Calculated properties

When an isolated pair of neutral As and In atoms (lowest electronic state found, spin-unrestricted) is calculated with scalar-relativistic r²SCAN, the net number of unpaired spins (0.3 Å apart) is 0.00, the net number of unpaired spins (0.35 Å apart) is 2, the net number of unpaired spins (0.45 Å apart) is 2, the net number of unpaired spins (0.5 Å apart) is 2, the net number of unpaired spins (0.6 Å apart) is 2 and the net number of unpaired spins (0.8 Å apart) is 0.00.
When SiCl₄ adsorption on fluorinated monoclinic HfO₂(001), bridging F coverage 7.6 nm⁻² (coverage 0.95 per nm², reacted: split into SiCl3 (on Hf and O) and Cl (on Hf), 1 Si-Cl bond opened) is calculated with r²SCAN+rVV10 (remark: not checked against measurements; one of several forms of this termination; the surface is metastable, as it has a lower form; other products may be lower), the reactive adsorption energy from the gas (negative if exothermic) is -1.68 eV.
When one Cr atom on a substrate-free 1H-WSe₂ single layer with an isolated Se vacancy in the upper atomic plane of Se is calculated with rev-vdW-DF2 on r²SCAN+rVV10 geometries (remark: the same calculation in r2SCAN+rVV10 missed its lab check), the binding energy (at its deepest site, against the free atom, positive if bound) is 2.72 eV, the energy relative to the free atom (at the transition state for passing through) is -0.17 eV, the energy relative to an adatom on the pristine sheet (at its deepest site) is -1.84 eV and the energy relative to an adatom on the pristine sheet (at the transition state for passing through) is 0.71 eV.
We ran r²SCAN with semicore states on a Zn atom (bonded to 4 O at 1.92 to 1.98 Å) in amorphous oxide of In and Zn in the atomic ratio 1:1 (defect-free quenched configuration #2) (remark: such values missed their lab check; a learned potential made the glass) and found that its quadrupole coupling C_Q of ⁶⁷Zn is 19.3 MHz.
We ran BEEF-vdW on rescaled rev-vdW-DF2 geometries on migration of the H atom deeper into W at its (110) surface (1.8 × 10¹⁴ H atoms/cm², migration from the most favorable site no deeper than 2.15 Å to the most favorable one 2.15–4.3 Å deep) and found that its overall barrier (without zero-point energy) is 0.37 eV.
When a surface Ru atom (bonded to 2 H and 9 Ru; level with the adsorbate-free surface's top heavy atom) beside the adsorbed product of the step SiH2* → SiH* + H* (earlier: SiH4 dissociates at its bond to H, then the fragment gives H to the face) on pristine ruthenium (0001) substrate (0.99 nm⁻² coverage) is calculated with RPBE ΔSCF on r²SCAN+rVV10 geometries (remark: its lab check passed, but had no case like this; one H had left the Si atom beforehand, which the equation doesn't show; the product may have lower forms), the core-level Ru 3d5/2 binding energy (from the Fermi level, calibrated to one measured line) is 279.74 eV and the core-level Ru 3d5/2 binding-energy shift (relative to the substrate's own line) is -0.25 eV.
When the cleavage of the Si–Si bond in the Si cluster model SiH₂(OH)-SiH₃ by aqueous OH⁻ (with 3 extra explicit water molecules and 1 M etchant, via an associative route) is calculated with LC-ωPBE-D3(BJ)/SMD//B3LYP-D4 (remark: this method missed its lab check), the Gibbs energy of the reactant complex relative to the separated reactants (25 °C) is -3.8 kJ/mol, the Gibbs energy of the first transition state relative to the separated reactants (Si-O forms, 25 °C) is 47.7 kJ/mol, the Gibbs energy of the first intermediate relative to the separated reactants (adduct, 25 °C) is 18.2 kJ/mol, the Gibbs energy of the second transition state relative to the separated reactants (Si-Si breaks, 25 °C) is 39.8 kJ/mol, the Gibbs energy of the second intermediate relative to the separated reactants (with the bond broken and a new group on the center, 25 °C) is 8.6 kJ/mol and the Gibbs energy of the third transition state relative to the separated reactants (H transfer, 25 °C) is 6.5 kJ/mol.
When the ligand transfer F* + SiHCl(CH3)2 → Cl* + SiHF(CH3)2, which hands Cl to a top Ga atom (originally bonded to 5 F) on GaF₃(011̄2) surface at its five-coordinated site (simulation cell with a 2.01 nm² cross-section parallel to the surface) is calculated with r²SCAN+rVV10, the Cl-Ga distance at the transition state (a bond that the reaction forms) is 2.26 Å, the Si-F distance at the transition state (a bond that the reaction forms) is 1.96 Å, the Si-Cl distance at the transition state (a bond that the reaction breaks) is 2.51 Å and the lower bound on the transition state's imaginary frequency is 113 cm-1.
When Hᵢ in zinc-blende SiGe (alloy with ordered site occupancy, spin-only moment 0 μ_B at charge state +1, 1 μ_B at charge state 0, higher-energy metastable configuration at charge state 0) is calculated with HSE06 (remark: one charge is never the lowest (negative U)), the transition level above valence band (+1/0) is 0.84 eV and the transition level below conduction band (+1/0) is 0.25 eV.
When the process O₃(g) + e⁻ → O₂(g) + O⁺(g) + 2e⁻ (parent molecule: ozone) is calculated with CCSD(T)//ωB97X-D3(BJ), the thermochemical threshold energy at 0 K is 14.20 eV.
When the reaction TiF4* + Al* → TiF3* + AlF* on Al-terminated γ-TiAl(110) is calculated with harmonic transition-state theory on rev-vdW-DF2 (remark: this method missed its lab check on barriers; the saddle is only one stage's, and another may be higher; DFT didn't follow the whole path), the log10 of the forward rate constant in s⁻¹ (200 °C, per site at unit coverages) is 8.6, the log10 of the forward rate constant in s⁻¹ (300 °C, per site at unit coverages) is 9.4, the log10 of the forward rate constant in s⁻¹ (400 °C, per site at unit coverages) is 9.9 and the log10 of the backward rate constant in s⁻¹ (300 °C, per site at unit coverages) is 8.8.
We ran DD-PBE0 on HSE06 geometries on Zn on Ga's site next to Zn on Ga's site in InGaZnO4 (P2/m) (Ga and Zn ordered in rows, charge -1, spin 1/2, about Cs symmetry, nucleus: In with 6 O at 2.16 to 2.21 Å, 3.28 Å from the atom with the most spin) (remark: the isotropic part lacks core polarization) and found that its isotropic ¹¹⁵In hyperfine coupling a is -13.0 MHz and its axial ¹¹⁵In hyperfine coupling b (A∥ = a + 2b) is -0.06 MHz.